Computed values

According to PBEsol, Al4SbAs2P (space group P-42m, #111) has an electron effective mass of 0.18 mₑ.

At the PBE level, Ga2Al3P2As3 (space group Imm2, #44) (remark: doubtful) shows an electron effective mass of 0.38 mₑ.

According to r²SCAN, the Cu4Al3 (11-20) surface (space group R-3m, #166) (6.7 Å slab) (remark: doubtful: it includes the strain energy of another functional's geometry) has an E_surf of 1.29 J/m².

At the r²SCAN level, Si7Ge (space group P-43m) shows a speed of sound (shear waves, polycrystal) of 4.963 km s⁻¹ and a θD^el of 597.2 K.